[PBE+D3(BJ)] 1T-SnSe2 (P-3m1): B0 = 34 GPa
[GGA-PBEsol] MgZn (Pmma): B0 = 67 GPa
[rigid-ion Morse (force field)] MgZnSc2Al2O8 (Imm2, No. 44): B0 = 187 GPa
[MACE-MPA-0 (machine-learned potential)] LiAsSe2 (C2/m, No. 12): B0 = 16 GPa